First-principles data

Crystal & Space group & Functional & Result \\
\hline
Mg$_{5}$Ga$_{2}$Al & P6$_{3}$/mmc, #194 & DFT (r2SCAN) & Bader partial charge averaged over Mg sites 1.41 e; Bader partial charge averaged over Ga sites -2.66 e; Bader partial charge averaged over Al sites -1.73 e \\
LaYAu$_{3}$ & Cmcm, #63 & DFT (r2SCAN) & atomic volume 24.3 Å³/atom \\
Cs$_{2}$HfBi$_{2}$ & Ibam, #72 & hybrid DFT (HSE06) & calculated direct gap E$_{g}$^dir 0.72 eV; calculated band gap including spin-orbit coupling 0.53 eV; calculated lowest direct bandgap including spin-orbit interaction 0.62 eV \\
RbTlIBr & P4/mmm, #123 & r2SCAN+rVV10 & conduction-band density-of-states effective mass 0.70 mₑ; effective density of states for electrons at T = 300 K 1.5e+19 per cm³; energy separation to the next conduction band 0.64 eV; m$_{h}$* 0.49 mₑ; m$_{dh}$* 0.91 mₑ; hole effective density of states (Nv) at 300 K 2.2e+19 per cm³ \\